First-principles data

Y2Ag2Te3S in Cm, #8 by rSCAN → ΔE_mix vs. P-421m YAgS2 and P-421m YAgTe2 17.16 meV per atom